First-principles data

We ran optB88-vdW//rev-vdW-DF2 on the reaction Ni(acac)2(g) + 23 O3(g) → Ni(s) + 10 CO2(g) + 23 O2(g) + 7 H2O(g) (acac: acetylacetonate) (remark: this method missed its lab check, putting depositions too far uphill) and found that its electronic reaction energy is -78.29 eV, its reaction free energy with each gas at 1 bar (200 °C) is -89.03 eV, its reaction free energy with each gas at 1 bar (300 °C) is -91.32 eV and its reaction free energy with each gas at 1 bar (400 °C) is -93.56 eV.

We ran r2SCAN+rVV10//rev-vdW-DF2 on the reaction HfF4(gas) + 8 SiH3Cl(gas) ⟶ HfSi2(solid) + 4 SiCl2(gas) + 2 SiF2(gas) + 12 H2(gas) (remark: this method missed its lab check, putting depositions too far uphill) and found that its electronic reaction energy is 9.43 eV, its reaction free energy with each gas at 1 bar (200 °C) is 3.64 eV, its reaction free energy with each gas at 1 bar (300 °C) is 2.56 eV and its reaction free energy with each gas at 1 bar (400 °C) is 1.48 eV.

We ran rev-vdW-DF2 on the reaction Ni(acac)2(g) + SiH4(g) → NiSi(s) + 2 Hacac(g) + H2(g) (Hacac: acetylacetone (enol), acac: acetylacetonate) (remark: this method missed its lab check, putting depositions too far uphill) and found that its electronic reaction energy is -1.76 eV, its reaction free energy with each gas at 1 bar (200 °C) is -2.44 eV, its reaction free energy with each gas at 1 bar (300 °C) is -2.59 eV and its reaction free energy with each gas at 1 bar (400 °C) is -2.74 eV.

When the reaction 5 MoH2Cp2(g) + 3 SiH4(g) → Mo5Si3(s) + 10 CpH(g) + 6 H2(g) is calculated with r2SCAN+rVV10//rev-vdW-DF2 (remark: this method missed its lab check, putting depositions too far uphill), the electronic reaction energy is -2.08 eV, the reaction free energy with each gas at 1 bar (200 °C) is -7.61 eV, the reaction free energy with each gas at 1 bar (300 °C) is -8.80 eV and the reaction free energy with each gas at 1 bar (400 °C) is -9.97 eV.